Task: estimate the PW91 result for TiGa3O6 (R3).
Answer: DOS within ~0.2 eV of EF 0.399 states/eV per atom, spin polarization P close to the Fermi level 93.48 % and maximum local spin moment 0.670 μ_B

Task: estimate the rev-vdW-DF2 result for HfPdTe4 (P2/m).
Answer: DOS within ~0.2 eV of EF 0.499 states/eV per atom

Q: What does r2SCAN meta-GGA give for ZrAg (Pm-3m)?
A: The DOS within ~0.2 eV of EF is 1.552 states/eV per atom, the avg. Fermi velocity vF is 2.794 10⁵ m/s and the energy per atom referenced to the P4/nmm structure is 186.0 meV/atom.

Task: estimate the GGA-PBE result for TiNbCu2 (Pmm2).
Answer: DOS within ~0.2 eV of EF 0.737 states/eV per atom and avg. Fermi velocity vF 3.751 10⁵ m/s

Task: estimate the LAK result for Ag6CTe (P-6m2).
Answer: DOS within ~0.2 eV of EF 0.232 states/eV per atom

Q: What does GGA-PBEsol give for GeSi3C4 (Cm) (-1% biaxial strain in the (001) plane)?
A: The DOS within ~0.2 eV of EF is 0.166 states/eV per atom.

Task: estimate the rev-vdW-DF2 result for TaReS4 (P-6m2).
Answer: DOS within ~0.2 eV of EF 0.722 states/eV per atom

Task: estimate the PBE+D3(BJ) result for MoNbS2Se2 (P3m1).
Answer: DOS within ~0.2 eV of EF 0.466 states/eV per atom

Q: What does PBE+D3(BJ) give for SnTiS2Se2 (P2/m)?
A: The DOS within ~0.2 eV of EF is 0.260 states/eV per atom.

Q: What does r2SCAN meta-GGA give for AuIn2Sn2 (Aea2) (+1.5% biaxial strain in the (001) plane) (remark: doubtful)?
A: The DOS within ~0.2 eV of EF is 0.414 states/eV per atom.

Q: What does PBE+D3(BJ) give for SiIn (I-4m2)?
A: The DOS within ~0.2 eV of EF is 0.473 states/eV per atom and the avg. Fermi velocity vF is 10.34 10⁵ m/s.

Task: estimate the GGA-PBE result for Re3C (Cmcm) (at 6 GPa).
Answer: DOS within ~0.2 eV of EF 0.292 states/eV per atom

Task: estimate the r2SCAN meta-GGA result for orthorhombic PtSi (Pnma).
Answer: DOS within ~0.2 eV of EF 0.226 states/eV per atom, VRH shear modulus G 75.96 GPa, isotropic Young's modulus in the Voigt–Reuss–Hill (VRH) scheme 201.1 GPa, Poisson's ratio (Hill) 0.324, polycrystalline P-wave velocity 4.872 km/s and isotropic aggregate VS 2.488 km/s

Task: estimate the r2SCAN meta-GGA result for AlB2-type zirconium diboride.
Answer: DOS within ~0.2 eV of EF 0.100 states/eV per atom

Task: estimate the r2SCAN meta-GGA result for SrZnOTe (Cmcm) (on the lattice of SrNiOTe).
Answer: DOS within ~0.2 eV of EF 0.164 states/eV per atom

Q: What does GGA-PBEsol give for Mn2Fe2CoNi3 (P4mm) (+3% biaxial strain in the (001) plane, other dimensions held)?
A: The DOS within ~0.2 eV of EF is 1.231 states/eV per atom, the spin polarization P close to the Fermi level is 26.81 %, the maximum local spin moment is 2.619 μ_B, the E(ε) − E(0) is 23.39 meV/atom and the direction-averaged in-plane stress σip (positive for tension) is 11.43 GPa.

Q: What does r2SCAN meta-GGA give for KGeAsBr2 (P-6m2) (at 1.5 GPa)?
A: The DOS within ~0.2 eV of EF is 1.193 states/eV per atom.

Task: estimate the GGA-PBE result for Nb5CN4 (P-6m2) (at 3 GPa).
Answer: DOS within ~0.2 eV of EF 0.288 states/eV per atom

Task: estimate the WC result for LuVGe4 (F222) (on the lattice of ScVGe4).
Answer: DOS within ~0.2 eV of EF 0.411 states/eV per atom

Task: estimate the GGA-PBE result for SrSc2PbO6 (P4/mmm).
Answer: DOS within ~0.2 eV of EF 0.978 states/eV per atom

Task: estimate the GGA-PBE result for CsCl-type cobalt monosilicide.
Answer: DOS within ~0.2 eV of EF 0.839 states/eV per atom, avg. Fermi velocity vF 2.507 10⁵ m/s, spin polarization P close to the Fermi level -56.72 %, maximum local spin moment 0.590 μ_B and energy per atom referenced to the P213 structure 203.0 meV/atom

Q: What does GGA-PBE give for a sheet of NiO?
A: The DOS within ~0.2 eV of EF is 0.670 states/eV per atom, the spin polarization P close to the Fermi level is -46.27 % and the maximum local spin moment is 0.893 μ_B.

Q: What does GGA-PBEsol give for HfTiSi2 (Pmc21) (+1.2% uniaxial strain along [100])?
A: The DOS within ~0.2 eV of EF is 0.265 states/eV per atom, the E(ε) − E(0) is 1.245 meV/atom and the uniaxial normal stress (compression negative) is 2.407 GPa.

Q: What does WC give for Hf2TiC2N (P-3m1)?
A: The DOS within ~0.2 eV of EF is 0.181 states/eV per atom.

Task: estimate the GGA-PBE result for IrCo4 (I4/mmm).
Answer: DOS within ~0.2 eV of EF 1.323 states/eV per atom, spin polarization P close to the Fermi level -31.88 % and maximum local spin moment 1.663 μ_B

Q: What does GGA-PBEsol give for CuCdS2 (P-4m2) (on the lattice of CuZnS2)?
A: The DOS within ~0.2 eV of EF is 0.644 states/eV per atom and the avg. Fermi velocity vF is 3.559 10⁵ m/s.

Task: estimate the vdW-DF-C09 result for AgIn (Imma).
Answer: DOS within ~0.2 eV of EF 0.327 states/eV per atom and avg. Fermi velocity vF 10.68 10⁵ m/s

Task: estimate the r2SCAN meta-GGA result for TiNbCN (P4/mmm).
Answer: DOS within ~0.2 eV of EF 0.356 states/eV per atom and avg. Fermi velocity vF 7.819 10⁵ m/s

Task: estimate the DFT-LDA result for Ba2ZrMoO6 (Fm-3m) (-3.6% uniaxial strain along [111], other dimensions held).
Answer: DOS within ~0.2 eV of EF 0.357 states/eV per atom, E(ε) − E(0) 17.69 meV/atom and uniaxial normal stress (compression negative) -12.37 GPa

Q: What does revTPSS give for Mg4PdZn (C2/m)?
A: The DOS within ~0.2 eV of EF is 0.279 states/eV per atom.

Task: estimate the GGA-PBEsol result for W2PtGa5 (P4/mmm) (on the lattice of W2PtAl5).
Answer: DOS within ~0.2 eV of EF 0.613 states/eV per atom

Task: estimate the r2SCAN meta-GGA result for SrAu2 (P6/mmm) (-1% biaxial strain in the (0001) plane).
Answer: DOS within ~0.2 eV of EF 0.311 states/eV per atom, avg. Fermi velocity vF 8.350 10⁵ m/s, E(ε) − E(0) 2.747 meV/atom and direction-averaged in-plane stress σip (positive for tension) -1.649 GPa